[r2SCAN meta-GGA] glassy InGaZnO4, O atom (bonded to 1 In, 1 Ga and 1 Zn; 3.14 Å from the defect) at an O vacancy holding one H (charge -1; as H on metal; the missing O was bonded to 1 In, 1 Ga and 1 Zn; nearest metals Zn at 2.0 Å, In at 2.1 Å, Ga at 2.2 Å, Ga at 2.6 Å and Ga at 2.9 Å) (remark: not checked against measurements; a learned potential made the glass; it may ionize in a larger cell; metals trap two of the electrons, and in HSE06 such forms are almost never as stable as charge +1; without the cell's charged background, about 0.2 eV higher per unit of positive charge; with the core hole its sign may differ): initial-state O 1s binding-energy shift (relative to its element's mean in the defect-free film) = -0.28 eV, initial-state O 1s binding-energy shift (relative to the same atom without the defect) = 0.06 eV